Simulation summary

* low-density a-InGaZnO4 model with ρ = 4.75 g·cm⁻³, O atom (bonded to 1 In, 1 Ga and 2 Zn; 3.51 Å from the defect) at interstitial H (charge -1; as a hydroxyl; nearest metals Zn at 2.4 Å, Zn at 2.4 Å, Zn at 2.5 Å, Zn at 2.5 Å and Ga at 2.6 Å): LAK on r2SCAN geometries (remark: such values missed their lab check; a learned potential made the glass; it may ionize in a larger cell; metals trap two of the electrons, and in HSE06 such forms are almost never as stable as charge +1; the sign means little, as η is near 1) ¹⁷O quadrupolar coupling constant C_Q 3.11 MHz